* Cs$_3$AlO$_3$ (space group P2$_1$/c): HSE06@PBE calculated minimum direct energy gap 4.177 eV